DFT results

| compound | case | method | remark | result |
|---|---|---|---|---|
| N_O defect in amorphous InGaZnO$_4$ with a low mass density of 4.75 g cm⁻³ | O site with Ga–O = 1.82 Å and In–O = 2.06, 2.11 Å before defect formation | HSE06 (relaxed in HSE06) | a learned potential made the glass; not checked against measurements, and a related check on crystals missed; one site in one model | effective correlation energy U 0.48 eV |
| +2 charged peroxide defect (self-trapped holes) in amorphous indium gallium zinc oxide (In:Ga:Zn = 2:1:1) | on atoms at most a few Å from an O site at the VB maximum, starting bond distances to Ga/Zn/Zn = 1.84/1.87/1.89 Å | DFT-r2SCAN | a learned potential made the glass; not checked against measurements, and a related check on crystals missed; a single hole may be bound too weakly; one site in one model; the holes would rather be in the valence band | effective correlation energy U 0.09 eV |
| V_O near the interface of Al$_2$O$_3$ with cation-terminated In$_{0.5}$Ga$_{0.5}$As(001) | 5.8 Å into the amorphous Al2O3 from interface 2, the lower cation-terminated (001) face of In0.5Ga0.5As against Al2O3, at a site bonded to 3 Al | DFT-r2SCAN | one site in one model; a nearby site is lower; a lower state of another sort isn't counted; not converged with the cell's size; a lower structure may be missing; the same calculation in HSE06 missed its lab check | effective correlation energy U (charge +1) 0.25 eV |
| interstitial O in non-crystalline Ga-Zn oxide of metal ratio Ga:Zn = 2:1 | peroxide dumbbell when relaxed at charge 0, O–Ga 1.86/1.92 Å at one end, O–Ga 2.04 Å and O–Zn 2.11 Å at the other | DFT-HSE06 | a learned potential made the glass; not checked against measurements, and a related check on crystals missed; a single hole may be bound too weakly; one site in one model; a lower form of another sort isn't counted | effective correlation energy U -0.60 eV |
| an interstitial O2 molecule in amorphous In-Zn oxide (In:Zn = 5:1) | mean over sites beside voids | DFT-HSE06 | a learned potential made the glass; not checked against measurements, and a related check on crystals missed | effective correlation energy U 0.45 eV |
| interstitial O in amorphous In-Ga-Zn oxide (In:Ga:Zn = 5:1:6) | at a site where it rests at charge 0 as a peroxide ion, with O bonded to Zn at 2.05 Å, Zn at 2.16 Å, In at 2.22 Å, and O bonded to Zn at 1.94 Å, Zn at 2.24 Å, In at 2.32 Å, Zn at 2.46 Å | DD-PBE0 | a learned potential made the glass; not checked against measurements, and a related check on crystals missed; a single hole may be bound too weakly; one site in one model | effective correlation energy U -1.01 eV |
| nitrogen incorporated in place of oxygen in an amorphous oxide of In, Ga and Zn in the atomic ratio 4:1:1 | in place of an O atom that was bonded to four In atoms at 2.14, 2.18, 2.24 and 2.40 Å | DFT-HSE06 | a learned potential made the glass; not checked against measurements, and a related check on crystals missed; a single hole may be bound too weakly; one site in one model | effective correlation energy U 0.01 eV |
| intact O$_2$ molecule in the interstitial space of amorphous In–Ga–Zn oxide (In/Ga/Zn = 1/3/6) | site beside a cavity, triplet O$_2$ when q = 0, metal-bonded through only one O, O–Zn bond length 2.43 Å | DFT-HSE06 | a learned potential made the glass; not checked against measurements, and a related check on crystals missed; one site in one model | effective correlation energy U 0.18 eV |